MACE-MPA-0 (machine-learned potential) run on AgInGeSe4 [I-4], uniaxial strain ∥ [001]: +1.5% finished: lowest optical phonon frequency at Γ (imaginary shown as negative) = 45.83 cm^-1
DFT (LDA) run on NaCl2F [P4/mmm] finished: lowest optical phonon frequency at Γ (imaginary shown as negative) = 64.10 cm^-1, one-third of the trace of the high-frequency dielectric tensor = 3.318, long-wavelength index of refraction (isotropic average) = 1.822, signed birefringence (n_ε − n_ω) = 0.759
DFT-PBEsol run on Ca2MnO3 [Immm] finished: lowest optical phonon frequency at Γ (imaginary shown as negative) = 178.8 cm^-1
DFT-PBEsol run on Zr3Ti3Sn2P [P-62m] finished: lowest optical phonon frequency at Γ (imaginary shown as negative) = 111.4 cm^-1